Simulation summary

Q: What does SOGGA11 give for Sc3ZnO [P63/m, No. 176]?
A: The density of states within about 0.4 eV of the Fermi level is 0.821 states/eV per atom.

Task: estimate the mTASK result for ordered Ga0.2Al0.8As0.4Sb0.6 [Cm, No. 8].
Answer: onset of strong absorption (10 per μm) 3.074 eV, reflectance at 589 nm 25.66 %, refractive index at 589 nm 3.052, extinction coefficient at 589 nm 0.035, refractive index at 193 nm 1.739 and extinction coefficient at 193 nm 2.961

Q: What does r2SCAN-L give for PdPt11Te6 [P1, No. 1] (far configuration)?
A: The density of states within about 0.4 eV of the Fermi level is 0.450 states/eV per atom.

Q: What does DFT-HSE06 give for a neutral Bi vacancy in FeBiO4 [I41md] (36-atom cell, from the pure elements) (remark: doubtful: it includes the strain energy of another functional's geometry)?
A: The formation energy is 11.0 eV.

Task: estimate the DFT-HSE06 result for a (10-10)-oriented SrAu4CuGa2 surface [R-3m, No. 166] (thickness t = 3.8 Å).
Answer: density of states within about 0.2 eV of the Fermi level 0.227 states/eV per atom

Task: estimate the DFT-PBEsol result for N incorporated on the C sublattice (site 1 of 2) in ZrTi5C6 [C2/m, No. 12] (1 in every 18 substituted).
Answer: density of states within about 0.4 eV of the Fermi level 0.176 states/eV per atom

Task: estimate the DFT-r2SCAN result for Ta incorporated on the W sublattice in WTi2SiC4 [P3m1, No. 156] (1 in every 4 substituted).
Answer: lattice constant a 3.255 Å, lattice constant c 10.81 Å, mean distance from the doped site to its 4 nearest neighbours 2.089 Å and change in volume per atom 0.599 %

Q: What does DFT-HSE06 give for a (10-10)-oriented La2Cu3Ga6 surface [P-62m, No. 189] (thickness t = 6.6 Å)?
A: The work function is 3.1 eV.

Q: What does DFT-r2SCAN give for a (101)-oriented HfPd5In4 surface [P4/mmm, No. 123] (thickness t = 9.7 Å)?
A: The mean distance to the nearest neighbour is 2.744 Å, the distance between the film's outermost nuclei is 9.018 Å and the shortest distance between two atoms is 2.653 Å.

Task: estimate the DFT-HSE06 result for the neutral W vacancy in ordered W0.5Mo0.5Al [P4mm, No. 99] (32-atom supercell).
Answer: density of states within about 0.4 eV of the Fermi level 0.370 states/eV per atom

Q: What does vdW-DF2 give for the neutral F vacancy (2-fold site) in CsMgTlF4 [I4mm, No. 107] (35-atom supercell, elemental reference states)?
A: The formation energy is 5.8 eV.

Task: estimate the DFT-r2SCAN result for LaCu2P2 [P4/nmm, No. 129].
Answer: formation energy -0.8 eV per atom

Task: estimate the DFT-HSE06 result for the neutral Ge vacancy (next to 2 Ge, 2 Pd and 4 Pt) in Pt7PdGe3Si5 [Pm, No. 6] (32-atom supercell).
Answer: density of states within about 0.4 eV of the Fermi level 0.188 states/eV per atom

Q: What does DFT-r2SCAN give for the neutral Cr vacancy in Ta2CrB6 [P6/mmm, No. 191] (36-atom supercell)?
A: The density of states within about 0.4 eV of the Fermi level is 0.213 states/eV per atom and the spin polarisation near the Fermi level is 2.93 %.

Task: estimate the DFT-HSE06 result for a neutral Al vacancy in GaAlBN3 [Cc] (36-atom cell, from the pure elements).
Answer: formation energy 8.5 eV

Q: What does PBEsol+DMFT give for CrPd3Cu3 [P63/m, No. 176] (remark: not the ground state)?
A: The largest lasting moment of a d shell in the paramagnet is 4.124 μB and the largest instantaneous moment of a d shell is 4.239 μB.

Q: What does DFT-PBEsol give for Se incorporated on the Cl sublattice (site 2 of 3) in Na4AgCl5 [C2/m, No. 12] (1 in every 15 substituted)?
A: The substitution energy is 3.5 eV.

Q: What does r2SCAN+D3(BJ) give for NbMo2S2Se4 [Cm, No. 8]?
A: The lattice constant a is 12.73 Å, the lattice constant b is 3.319 Å, the lattice constant c is 9.869 Å, the density is 6.134 g/cm³, the mean distance to the nearest neighbour is 2.476 Å and the β of the conventional cell is 120.3 °.

Q: What does DFT-r2SCAN give for Ni substituting for Cu in CaCuAs [P31m] (1 in 9)?
A: The net spin moment of the cell is 0.926 μB and the largest spin moment on one atom is 0.710 μB.

Q: What does PBEsol+D3 give for a (010)-oriented SrAu2SnS4 surface [I222, No. 23] (thickness t = 19.0 Å)?
A: The electron affinity is 4.1 eV.

Task: estimate the DFT (LDA) result for a (001)-oriented Hf4NO surface [P21/c, No. 14] (thickness t = 14.0 Å).
Answer: density of states within about 0.2 eV of the Fermi level 0.823 states/eV per atom

Q: What does DFT-r2SCAN give for W2CoPt4Cu [Pmmm]?
A: The lattice constant a is 3.839 Å, the lattice constant b is 3.843 Å and the lattice constant c is 7.821 Å.

Q: What does DFT-PBEsol give for the (010) surface of MgZn3SSe3 [Cm] (8.0 Å film)?
A: The surface energy is 0.4 J/m².

Task: estimate the DFT-r2SCAN result for neutral antisite Li on the Cu sublattice in Li5CuO4 [C2/m, No. 12] (40-atom supercell).
Answer: net spin moment of the cell 2 μB and largest spin moment on one atom 0.437 μB